First-principles data

In2Te3Se2 (Cm)
functional: r2SCAN+rVV10 with independent particles and HSE06's gap, at long wavelengths
zero-frequency birefringence at the independent-particle level: 0.631
independent-particle refractive index in the long-wavelength limit: 3.28

Li3Cu3SeS2 (Cmcm, No. 63)
functional: r2SCAN+rVV10 with independent particles and HSE06's gap, at long wavelengths
zero-frequency birefringence at the independent-particle level: 0.338
independent-particle refractive index in the long-wavelength limit: 2.63

TlLaMo2O8 (thallium lanthanum molybdenum oxide) (I-4, No. 82)
functional: r2SCAN with independent particles and HSE06's gap, at long wavelengths
zero-frequency birefringence at the independent-particle level: 0.063
independent-particle refractive index in the long-wavelength limit: 2.19

perovskite MnVO3 (Pnma, No. 62)
functional: r2SCAN+U with independent particles and r2SCAN+U's gap, at long wavelengths
zero-frequency birefringence at the independent-particle level: 0.660
independent-particle refractive index in the long-wavelength limit: 3.04

Mg3Ga2Te4 (magnesium gallium telluride) (I41/amd, No. 141)
functional: r2SCAN+rVV10 with independent particles and HSE06's gap, at long wavelengths
zero-frequency birefringence at the independent-particle level: 0.225
independent-particle refractive index in the long-wavelength limit: 2.71

AgScHfO4 (silver scandium hafnium oxide) (Pnma, No. 62)
functional: an independent-particle absorption spectrum (r2SCAN, shifted to HSE06's gap)
zero-frequency birefringence at the independent-particle level: 0.060
polarization-dependent absorption edge shift: 0.10 eV
independent-particle refractive index in the long-wavelength limit: 2.09
IPA optical dielectric constant: 4.37
optical absorption coefficient α at 589 nm: 0.00 per μm
refractive-index anisotropy Δn at 589 nm (when below the direct energy gap): 0.063

K2Se2 (potassium selenide) (P-62m, No. 189)
functional: an independent-particle absorption spectrum (r2SCAN+rVV10, shifted to HSE06's gap)
zero-frequency birefringence at the independent-particle level: 0.407
independent-particle refractive index in the long-wavelength limit: 1.91
IPA optical dielectric constant: 3.65
photovoltaic efficiency limit for an absorber thickness of 100 nm: 1.1 %
computed offset of the absorption edge above Eg: 2.36 eV

AlSbO4 (I41md, No. 109)
functional: r2SCAN with independent particles and G0W0's gap, at long wavelengths
zero-frequency birefringence at the independent-particle level: 0.080
independent-particle refractive index in the long-wavelength limit: 1.81

LuNbO3 (Amm2)
functional: r2SCAN with independent particles and HSE06's gap, at long wavelengths
zero-frequency birefringence at the independent-particle level: 0.670
independent-particle refractive index in the long-wavelength limit: 2.59

SrV10O15 (Cmce)
functional: r2SCAN+U with independent particles and r2SCAN+U's gap, at long wavelengths
zero-frequency birefringence at the independent-particle level: 0.457
independent-particle refractive index in the long-wavelength limit: 2.84

Cd2AsI (P3m1, No. 156)
functional: r2SCAN+rVV10 with independent particles and HSE06's gap, at long wavelengths
zero-frequency birefringence at the independent-particle level: 0.306
independent-particle refractive index in the long-wavelength limit: 2.82

Si3F10 (P-1, No. 2)
functional: r2SCAN with independent particles and HSE06's gap, at long wavelengths
zero-frequency birefringence at the independent-particle level: 0.192
independent-particle refractive index in the long-wavelength limit: 1.37